Simulation summary

* adsorbed Cu(acac)2 → adsorbed Cu(CH3C(O)CHC(CH2)O)(acac) + adsorbed H on Al-terminated θ-CuAl2(001) pre-covered by CH3CH(CH2)CH3 at 1.6 nm⁻², 1.83 nm² cell, acac: acetylacetonate: harmonic transition-state theory on r2SCAN+rVV10//rev-vdW-DF2 (remark: the same calculation in rev-vdW-DF2 missed its lab check on clean surfaces' barriers; the surface itself rearranges; a bond is so stretched that an adsorbate may be little more than its pieces; the layer rearranges into a lower form than its reference; an adsorbed state may be short-lived; it may split as it lands; counts from the reactant's rearranged layer; may be too fast, as any rise to the separated fragments isn't counted) log10 of the forward rate constant in s⁻¹ (200 °C) 1.8, log10 of the forward rate constant in s⁻¹ (300 °C) 3.6, log10 of the forward rate constant in s⁻¹ (400 °C) 4.8
* the reaction Ru(Me-amd)2(CO)2* → Ru(CH3NC(CH3)NCH2)(Me-amd)(CO)2* + H* on Ru(0001) precovered with 7.5 O per nm², 1.59 nm² cell, Me-amd: N,N'-dimethylacetamidinate: harmonic transition-state theory on rev-vdW-DF2 (remark: this method missed its lab check on clean surfaces' barriers; may be too fast, as any rise to the separated fragments isn't counted) log10 of the forward rate constant in s⁻¹ (200 °C) 9.2, log10 of the forward rate constant in s⁻¹ (300 °C) 9.9, log10 of the forward rate constant in s⁻¹ (400 °C) 10.3, log10 of the reaction probability per collision from the gas (300 °C, if the layer doesn't block it) 0.0
* the reaction CF3CHO* → CF3CO* + H* on Rh(100): harmonic transition-state theory on RPBE//rev-vdW-DF2 log10 of the forward rate constant in s⁻¹ (200 °C) 12.5, log10 of the forward rate constant in s⁻¹ (300 °C) 12.6, log10 of the forward rate constant in s⁻¹ (400 °C) 12.7, log10 of the backward rate constant in s⁻¹ (300 °C, per site at unit coverages) 6.1, log10 of the reaction probability per collision from the gas (300 °C) -2.2
* reaction AlH2(Me-amd)* → AlH2* + Me-amd* on Al-terminated NiAl(100), Me-amd: N,N'-dimethylacetamidinate: harmonic transition-state theory on optB88-vdW//rev-vdW-DF2 (remark: the same calculation in rev-vdW-DF2 missed its lab check on barriers; the barrier may be far too high, as the path may not begin at the reactant's lowest pose) log10 of the forward rate constant in s⁻¹ (200 °C) 4.9, log10 of the forward rate constant in s⁻¹ (300 °C) 6.5, log10 of the forward rate constant in s⁻¹ (400 °C) 7.7, log10 of the backward rate constant in s⁻¹ (300 °C, per site at unit coverages) 6.6, log10 of the reaction probability per collision from the gas (300 °C) 0.0
* MoCl4(a) → MoCl3(a) + Cl(a) on the Mo(321) surface with a preadsorbed oxygen density of 10.8 atoms/nm², 1.11 nm² of surface per periodic cell: harmonic transition-state theory on RPBE//rev-vdW-DF2 (remark: the layer rearranges into a higher form than its reference, and a lower one may exist; it may split as it lands; may be too fast, as any rise to the separated fragments isn't counted) log10 of the forward rate constant in s⁻¹ (200 °C) 9.1, log10 of the forward rate constant in s⁻¹ (300 °C) 9.7, log10 of the forward rate constant in s⁻¹ (400 °C) 10.2
* Si3H8* → SiH3SiH2SiH2* + H* on tetragonal MoSi2(112), Si-terminated, 4.0 N(CH3)2 nm⁻² precoverage, 1.24 nm² of surface per periodic cell: harmonic transition-state theory on r2SCAN+rVV10//rev-vdW-DF2 (remark: the same calculation in rev-vdW-DF2 missed its lab check on clean surfaces' barriers) log10 of the forward rate constant in s⁻¹ (200 °C) 4.0, log10 of the forward rate constant in s⁻¹ (300 °C) 5.5, log10 of the forward rate constant in s⁻¹ (400 °C) 6.5, log10 of the backward rate constant in s⁻¹ (300 °C, per site at unit coverages) 2.1, log10 of the reaction probability per collision from the gas (300 °C, if the layer doesn't block it) -7.6
* the reaction Al(CH3)2Cl* → Al(CH3)2* + Cl* on Al-terminated γ-TiAl(110) precovered with 4.4 N(CH3)2 per nm², 1.37 nm² cell: harmonic transition-state theory on RPBE//rev-vdW-DF2 (remark: the saddle has no imaginary mode on a rigid slab; the layer rearranges into a higher form than its reference, and a lower one may exist; may be too fast, as any rise to the separated fragments isn't counted; the reactant is unbound in this method, so this means little) log10 of the forward rate constant in s⁻¹ (200 °C) -10.7, log10 of the forward rate constant in s⁻¹ (300 °C) -7.2, log10 of the forward rate constant in s⁻¹ (400 °C) -4.7
* reaction Ru(acac)2(CO)2* → Ru(acac)(CO)2* + acac* on Al-terminated RuAl(100) precovered with 1.9 acac per nm², 1.61 nm² cell, acac: acetylacetonate: harmonic transition-state theory on optB88-vdW//rev-vdW-DF2 (remark: the same calculation in rev-vdW-DF2 missed its lab check on clean surfaces' barriers; an adsorbed state may be short-lived; the barrier may be far too high, as the path may not begin at the reactant's lowest pose; may be too fast, as any rise to the separated fragments isn't counted) log10 of the forward rate constant in s⁻¹ (200 °C) -2.0, log10 of the forward rate constant in s⁻¹ (300 °C) 0.8, log10 of the forward rate constant in s⁻¹ (400 °C) 2.7